Calculated properties

a ScFeCo$_{2}$Sb$_{2}$(1 0 0) slab (space group Pmn2$_{1}$) (8.3 Å thick film) was studied in PBEsol, where its total magnetic moment per atom equals 0.47 μ_B/atom.
a WCoGe(10$\bar{1}$0) slab (space group P$\bar{6}$2m) (10.4 Å thick film) was studied in HSE12s (remark: doubtful: the cells may differ in a second way, such as a distortion that only some of them made, so their differences needn't come from the stated change), where its total magnetic moment per atom equals 0.58 μ_B/atom.
Within r²SCAN+rVV10, the (11-20) surface of Co3Zn (space group P-6m2) (7.5 Å film) is found to have a total magnetic moment per atom of 1.33 μ_B/atom.
Within PBEsol, Fe2Pt2Pd5 (space group C2/m) is found to have a total magnetic moment per atom of 0.91 μ_B/atom.
The (010) surface of CoCu2Al (space group C2/m) (8.1 Å film) was studied in BEEF-vdW, where its total magnetic moment per atom equals 0.26 μ_B/atom.
a FePt$_{2}$(1 0 1) slab (space group I4/mmm) (13.2 Å thick film) was studied in PBEsol, where its total magnetic moment per atom equals 1.23 μ_B/atom.
Within HSE06, a thin film exposing the (101) face of Sr$_{3}$Co$_{2}$O$_{4}$Cl$_{2}$ (film thickness ~8 Å) is found to have a total magnetic moment per atom of 0.36 μ_B/atom.
Within r2SCAN, a Co$_{4}$Pd$_{2}$Ni(11$\bar{2}$0) slab (space group R3m) (6.4 Å thick film) is found to have a total magnetic moment per atom of 1.32 μ_B/atom.
Ti$_{2}$W$_{2}$CrMoCo$_{10}$ (space group Imm2) was studied in TM, where its total magnetic moment per atom equals 0.19 μ_B/atom.
ordered FeCoSi$_{0.5}$Ge$_{0.5}$ (space group Pmn2$_{1}$) was studied in PBEsol, where its total magnetic moment per atom equals 0.79 μ_B/atom.
TaMnPt2 (space group I4/mmm) was studied in HSE03, where its total magnetic moment per atom equals 0.83 μ_B/atom.
perovskite SmRhO$_{3}$ was studied in mBEEF, where its total magnetic moment per atom equals 1.00 μ_B/atom.
Within LDA, a MgNi$_{3}$(0001) slab (space group P6$_{3}$/mmc) (8.2 Å thick film) (remark: doubtful) is found to have a total magnetic moment per atom of 0.31 μ_B/atom.
A thin film exposing the (100) face of Mn$_{2}$Pt$_{5}$Zn (~8 Å thick ({110} of the parent cubic lattice)) was studied in r2SCAN, where its total magnetic moment per atom equals 1.18 μ_B/atom.
RhNi$_{3}$ (space group Pm$\bar{3}$m) was studied in rVV10, where its total magnetic moment per atom equals 0.70 μ_B/atom.
Within r2SCAN, the (001) surface of Mn2Pd3Au6 (space group C2/m) (9.8 Å film) is found to have a total magnetic moment per atom of 0.89 μ_B/atom.
Within HSE06, V2OH2F2 (space group C2/c) is found to have a total magnetic moment per atom of 0.57 μ_B/atom.
an YFeO$_{3}$ orthoferrite(0 0 1) slab (5.1 Å thick film) was studied in r2SCAN, where its total magnetic moment per atom equals 0.78 μ_B/atom.
Within r²SCAN+rVV10, a manganese aluminum(1 1 0) slab (space group Pm$\bar{3}$m) (10.3 Å thick film) is found to have a total magnetic moment per atom of 1.70 μ_B/atom.
Fe$_{5}$B$_{2}$ (space group Cmmm) was studied in SOGGA, where its total magnetic moment per atom equals 1.53 μ_B/atom.
Fe$_{2}$IrRh$_{6}$ (space group C2/m) was studied in BEEF-vdW, where its total magnetic moment per atom equals 0.62 μ_B/atom.
Within GAM, a sheet of TiCo2Se3 (space group P21/m) (2 layers) is found to have a total magnetic moment per atom of 0.60 μ_B/atom.
Within BEEF-vdW, the (100) surface of Ti2Cu3Al (space group Cmmm) (6.2 Å film) is found to have a total magnetic moment per atom of 0.34 μ_B/atom.
Fe2CoNi (space group R3m) was studied in r2SCAN, where its total magnetic moment per atom equals 2.03 μ_B/atom.
Within PBEsol, VOF (space group Pnma) is found to have a total magnetic moment per atom of 0.67 μ_B/atom.
Within r²SCAN+rVV10, BaCuCrS$_{3}$ (space group P2$_{1}$/m) is found to have a total magnetic moment per atom of 0.50 μ_B/atom.
Within HSE06, a Cs$_{4}$RuO$_{4}$(0 0 1) slab (space group I4/m) (11.8 Å thick film) (remark: not the ground state) is found to have a total magnetic moment per atom of 0.22 μ_B/atom.
Within r2SCAN, the (100) surface of Cs2IrClBr5 (space group I4mm) (7.4 Å film) is found to have a total magnetic moment per atom of 0.11 μ_B/atom.
La$_{2}$FeMoCu$_{2}$Al$_{10}$ (space group C2) was studied in WC (remark: doubtful), where its total magnetic moment per atom equals 0.06 μ_B/atom.
Within r2SCAN, the (10-10) surface of NbCrSi (space group P-62m) (11.4 Å film) is found to have a total magnetic moment per atom of 0.33 μ_B/atom.
Within r2SCAN, a thin film exposing the (010) face of IrRhAl$_{4}$ (roughly 7 angstroms thick, using the ordered phase's crystallographic axes, outermost aluminum atoms replaced by cobalt) is found to have a total magnetic moment per atom of 0.76 μ_B/atom.
L12 Ni3Fe (space group Pm-3m) was studied in LDA (VWN), where its total magnetic moment per atom equals 1.16 μ_B/atom. Measurements on it find a saturation moment per atom of 1.2 μB (Cu3Au type, ordered, approximate).